DFT results

Task: estimate the WC result for cubic HfN (F-43m) (remark: doubtful).
Answer: average electron speed at the Fermi level 7.489 10⁵ m/s